DFT results

1. amorphous In-Zn oxide (In:Zn = 5:1), Zn atom (bonded to 4 O and 1 H; to 4 O without the defect; 2.16 Å from the defect) at an O vacancy holding two H (charge 0; as two H on metals; the missing O was bonded to 3 In; nearest metals In at 2.0 Å, In at 2.1 Å, In at 2.2 Å, In at 3.3 Å and Zn at 3.3 Å): HSE06 on r2SCAN geometries (remark: such values missed their lab check; a learned potential made the glass) quadrupole coupling C_Q of ⁶⁷Zn 25.0 MHz
2. amorphous In-Zn oxide (In:Zn = 1:3), Zn atom (bonded to 4 O at 2.00 to 2.06 Å), defect-free, quenched sample 7: r²SCAN (remark: such values missed their lab check; a learned potential made the glass) quadrupole coupling C_Q of ⁶⁷Zn 33.1 MHz, field-gradient asymmetry η 0.11
3. amorphous ternary oxide containing gallium and zinc in a mole ratio of 1 to 5, Zn atom (bonded to 4 O; 2.80 Å from the defect) at interstitial H (charge +1; as a hydroxyl; nearest metals Zn at 2.5 Å, Zn at 2.5 Å, Zn at 2.6 Å, Zn at 2.8 Å and Zn at 2.9 Å): LAK on r2SCAN geometries (remark: such values missed their lab check; a learned potential made the glass; includes a lasting rearrangement of the glass) quadrupole coupling C_Q of ⁶⁷Zn -12.0 MHz
4. amorphous Ga-Zn oxide (Ga:Zn = 1:2), Zn atom (bonded to 4 O; 3.19 Å from the defect) at interstitial H (charge +1; as a hydroxyl; nearest metals Zn at 2.4 Å, Zn at 2.5 Å, Zn at 2.6 Å, Zn at 3.2 Å and Zn at 3.2 Å): LAK on r2SCAN geometries (remark: such values missed their lab check; a learned potential made the glass) quadrupole coupling C_Q of ⁶⁷Zn 21.2 MHz
5. amorphous Ga-Zn oxide (Ga:Zn = 2:1), Zn atom (bonded to 3 O; 3.92 Å from the defect) at an O vacancy (charge +2; the missing O was bonded to 2 Ga and 1 Zn; nearest metals Ga at 2.3 Å, Zn at 2.3 Å, Ga at 2.4 Å, Ga at 3.1 Å and Ga at 3.4 Å): LAK on r2SCAN geometries (remark: such values missed their lab check; a learned potential made the glass) quadrupole coupling C_Q of ⁶⁷Zn 53.2 MHz
6. a-In–Ga–Zn–O with cation ratio In:Ga:Zn = 5:1:6, Zn atom (bonded to 4 O; 3.64 Å from the defect) at an O vacancy (charge 0; the missing O was bonded to 1 In, 1 Ga and 2 Zn; nearest metals Ga at 1.4 Å, Zn at 1.6 Å, Zn at 1.7 Å, In at 2.7 Å and Zn at 3.3 Å): r²SCAN (remark: such values missed their lab check; a learned potential made the glass) quadrupole coupling C_Q of ⁶⁷Zn 27.4 MHz, field-gradient asymmetry η 0.54
7. amorphous In-Zn oxide (In:Zn = 1:2), Zn atom (bonded to 4 O; 2.88 Å from the defect) at an O vacancy holding two H (charge +2; as one H on metal and a hydroxyl; the missing O was bonded to 1 In and 3 Zn; nearest metals Zn at 1.9 Å, Zn at 2.0 Å, In at 2.2 Å, Zn at 2.2 Å and Zn at 2.8 Å): LAK on r2SCAN geometries (remark: such values missed their lab check; a learned potential made the glass) quadrupole coupling C_Q of ⁶⁷Zn 36.4 MHz
8. amorphous In-Ga-Zn oxide (In:Ga:Zn = 2:1:2), Zn atom (bonded to 4 O; 3.45 Å from the defect) at interstitial H (charge -1; as a hydroxyl; nearest metals Zn at 2.6 Å, In at 2.6 Å, In at 2.9 Å, In at 2.9 Å and In at 3.0 Å): HSE06 on r2SCAN geometries (remark: such values missed their lab check; a learned potential made the glass; it may ionize in a larger cell; metals trap two of the electrons, and in HSE06 such forms are almost never as stable as charge +1) quadrupole coupling C_Q of ⁶⁷Zn 23.1 MHz
9. a-In–Ga–Zn–O with cation ratio In:Ga:Zn = 1:2:1, Zn atom (neighbours O at 1.94, 1.95, 2.02 and 2.05 Å; nearest metal Ga at 2.97 Å; 2.21 Å from the defect) at interstitial H (charge +1; as a hydroxyl; nearest metals Zn at 2.2 Å, Zn at 2.6 Å, Ga at 2.7 Å, Ga at 2.8 Å and In at 2.9 Å): HSE06 on r2SCAN geometries (remark: such values missed their lab check; a learned potential made the glass) quadrupole coupling C_Q of ⁶⁷Zn 19.1 MHz, field-gradient asymmetry η 0.66
10. a-In–Ga–Zn–O with cation ratio In:Ga:Zn = 1:1:4, Zn atom (bonded to 4 O; 3.63 Å from the defect) at an O vacancy with one H 2.9 Å away (charge -1; as H on metal; the missing O was bonded to 4 Zn; the metals nearest to the vacant site are Zn at 1.1 Å, Zn at 1.6 Å, Zn at 2.2 Å, Zn at 3.2 Å and Zn at 3.3 Å): LAK on r2SCAN geometries (remark: such values missed their lab check; a learned potential made the glass; metals trap two of the electrons, and in HSE06 such forms are almost never as stable as charge +1; includes a lasting rearrangement of the glass) quadrupole coupling C_Q of ⁶⁷Zn -20.8 MHz
11. amorphous In-Ga-Zn oxide (In:Ga:Zn = 1:1:2), Zn atom (bonded to 4 O at 1.90 to 2.20 Å), defect-free, quenched sample 8: r²SCAN (remark: such values missed their lab check; a learned potential made the glass; the sign means little, as η is near 1) quadrupole coupling C_Q of ⁶⁷Zn 28.4 MHz, field-gradient asymmetry η 0.94
12. a-In–Ga–Zn–O with cation ratio In:Ga:Zn = 1:3:6, Zn atom (bonded to 3 O; to 4 O without the defect; 3.70 Å from the defect) at an O vacancy (charge 0; the missing O was bonded to 2 Ga and 1 Zn; nearest metals Ga at 1.5 Å, Ga at 1.6 Å, Zn at 2.4 Å, Ga at 3.3 Å and Zn at 3.5 Å): r²SCAN (remark: such values missed their lab check; a learned potential made the glass) quadrupole coupling C_Q of ⁶⁷Zn 54.1 MHz, field-gradient asymmetry η 0.37